MACE-MPA-0 (machine-learned potential) predicts that D022 VAl3 has a volume of 14.2 Å³/atom.